1. cubic Rh in Fm3̄m, cubic, free-standing (110) nanofilm (thickness 2.29 nm), 17 ML, T = 300 K, I ∥ [001]: PBEsol on rescaled r2SCAN geometries (remark: not checked against measurements; functionals differ widely on its moments) G_ball/W 45.4 G₀/nm, ballistic conductance per unit area 1.55 ×10¹⁵ S/m², area-normalized ballistic conductance relative to bulk 0.648, relative conductivity σ/σ_bulk (constant-τ approximation, same τ for both) 0.406
2. polar orthorhombic HfO₂ (space group Pca2₁), -1% biaxially strained (001) film, homogeneous polarization reversal along the T-phase path: r2SCAN+rVV10 mean anion shift relative to the cation sublattice 0.588 angstrom, effective charge of an anion over its travel -1.98 e
3. Si(001)-(2×1):H surface with SB steps of the rebonded type, bare only at the reaction site, reaction BH2* + H* → BH* + H2(g) (elimination from an adsorbed fragment; the group's H leaves with the other site's H) at two neighbouring rebonded atoms at a step's foot (Si-BH2 and Si-H), cell cross-section 4.73 nm² parallel to the surface: HSE06-D3(BJ)//r2SCAN+rVV10 (remark: not checked against measurements; a state with two lone dangling bonds may have a lower, spin-polarized form; other bonds change too; the initial surface has a lower form; the path's product lies well above the lowest; the surface rearranged as it relaxed) E_rxn to fully separated products 1.59 eV
4. Ru in P63/mmc, Co on Ru's site at the top of the slip by 1/3[1-100] on (0001): DFT-r2SCAN (remark: not checked against measurements; the reference site may not be converged) segregation energy at the site closest to the fault plane (negative = bound) -0.284 eV, Δγ per 1% of sites (dilute random solution estimate) -14.1 mJ/m²